| Crystal | Symmetry | Theory | Result |
|---|---|---|---|
| AlPd5Sc | P4/mmm | DFT-r2SCAN | Sc 3d partial density of states at the Fermi level per eV per Sc atom 0.54; Pd 4d partial density of states at the Fermi level per eV per Pd atom 0.13; Al 3p partial density of states at the Fermi level per eV per Al atom 0.40 |
| CrMo3 | Fm-3m | DFT-r2SCAN | Mo 4d partial density of states at the Fermi level per eV per Mo atom 0.42; Cr 3d partial density of states at the Fermi level per eV per Cr atom 0.41 |
| TaPd5Cu2 | I4/mmm | DFT-r2SCAN | Ta 5d partial density of states at the Fermi level per eV per Ta atom 0.59; Pd 4d partial density of states at the Fermi level per eV per Pd atom 0.15; Cu 3d partial density of states at the Fermi level per eV per Cu atom 0.15 |
| Zn2Ni4La | I4/mmm | DFT-r2SCAN | La 5d partial density of states at the Fermi level per eV per La atom 0.41; La 4f partial density of states at the Fermi level per eV per La atom 0.068; Ni 3d partial density of states at the Fermi level per eV per Ni atom 0.70; Zn 3d partial density of states at the Fermi level per eV per Zn atom 0.015 |
| SnRhCa2Ge | C2/m | DFT-r2SCAN | Ca 3d partial density of states at the Fermi level per eV per Ca atom 0.34; Rh 4d partial density of states at the Fermi level per eV per Rh atom 0.58; Sn 5s partial density of states at the Fermi level per eV per Sn atom 0.041; Sn 5p partial density of states at the Fermi level per eV per Sn atom 0.60; Ge 4s partial density of states at the Fermi level per eV per Ge atom 0.021; Ge 4p partial density of states at the Fermi level per eV per Ge atom 0.48 |
| Ga4PdNi3Y2 | P-4m2 | DFT-r2SCAN | Y 4d partial density of states at the Fermi level per eV per Y atom 0.76; Ni 3d partial density of states at the Fermi level per eV per Ni atom 0.54; Pd 4d partial density of states at the Fermi level per eV per Pd atom 0.22; Ga 4s partial density of states at the Fermi level per eV per Ga atom 0.034; Ga 4p partial density of states at the Fermi level per eV per Ga atom 0.49 |
| AlCo2LaC | Cmcm | DFT-r2SCAN | La 5d partial density of states at the Fermi level per eV per La atom 0.38; La 4f partial density of states at the Fermi level per eV per La atom 0.053; Co 3d partial density of states at the Fermi level per eV per Co atom 0.84; Al 3p partial density of states at the Fermi level per eV per Al atom 0.26; C 2p partial density of states at the Fermi level per eV per C atom 0.23 |
| MnFeZn2 | I4/mmm | DFT-r2SCAN | Mn 3d partial density of states at the Fermi level per eV per Mn atom 0.47; Fe 3d partial density of states at the Fermi level per eV per Fe atom 0.93; Zn 3d partial density of states at the Fermi level per eV per Zn atom 0.013 |
| LaCu2InSn | P4/nmm | DFT-r2SCAN | Sn 5p partial density of states at the Fermi level per eV per Sn atom 0.37 |
| Ga2Ru2LaC | P4/mmm | DFT-r2SCAN | La 5d partial density of states at the Fermi level per eV per La atom 1.16; La 4f partial density of states at the Fermi level per eV per La atom 0.10; Ru 4d partial density of states at the Fermi level per eV per Ru atom 0.66; Ga 4s partial density of states at the Fermi level per eV per Ga atom 0.044; Ga 4p partial density of states at the Fermi level per eV per Ga atom 0.34; C 2p partial density of states at the Fermi level per eV per C atom 0.26 |
| GaBa2Si | P21/m | DFT-r2SCAN | Ba 5d partial density of states at the Fermi level per eV per Ba atom 0.55; Ga 4s partial density of states at the Fermi level per eV per Ga atom 0.010; Ga 4p partial density of states at the Fermi level per eV per Ga atom 0.59; Si 3p partial density of states at the Fermi level per eV per Si atom 0.19 |
| La2EuPt3Pb3 | Amm2 | DFT-r2SCAN | Pb 6p partial density of states at the Fermi level per eV per Pb atom 0.31 |